Simulation summary

According to LAK ΔSCF on r2SCAN geometries, an In atom (with a share of the trapped electrons; neighbours O at 2.20, 2.22 and 2.22 Å; nearest metal In at 3.24 Å; 2.84 Å from the defect) at interstitial H (charge -1; as a hydroxyl; nearest metals Zn at 2.6 Å, In at 2.8 Å, In at 2.8 Å, Zn at 2.9 Å and Zn at 3.1 Å) in InGaZnO4 in a low-density amorphous state at 4.75 g/cm³ (remark: not checked against measurements; a learned potential made the glass; it may ionize in a larger cell; metals trap two of the electrons, and in HSE06 such forms are almost never as stable as charge +1; without the cell's charged background, about 0.2 eV higher per unit of positive charge) has a core-level In 3d binding-energy shift (relative to its element's mean in the defect-free film) of -1.47 eV.

At the r2SCAN+rVV10 level, SiCl4 on the (101) surface of α-cristobalite SiO2 carrying 4.9 OCH3 groups per nm² (undissociated, 0.61 molecules/nm²) (remark: distant slab atoms move, so it may depend on the cell's size; at best metastable, as a reacted form is lower in r2SCAN+rVV10) shows a net Bader charge on the adsorbate of 0.01 e and a vacuum level shift on adsorption of 0.29 eV.